trigonal C6FeP6Si2 (space group P-31m, no. 162) | r²SCAN+rVV10 (remark: without LO-TO splitting) | highest zone-center phonon: 1273 cm-1
rhombohedral MgO6Sc2Si (space group R-3, no. 148) | DFT-HSE06 | calculated smallest direct gap: 6.673 eV | shear modulus (Hill average): 100.3 GPa | Young's modulus (Hill average): 248.4 GPa | elastic constant C11: 355.3 GPa | elastic constant C12: 132.0 GPa | elastic constant C13: 51.48 GPa
hexagonal AgAlMg2 (space group P63/mmc, no. 194) | SevenNet-l3i5 (machine-learned potential) | bulk modulus: 51 GPa
hexagonal ordered ScP0.5As0.5 (space group P63/mmc, no. 194) | DFT-r2SCAN | formation energy: -1.6 eV/atom